Computed values

Within DFT-r2SCAN, MoTe2O7 (#14) is found to have an elastic constant (C46) of 2.3 GPa.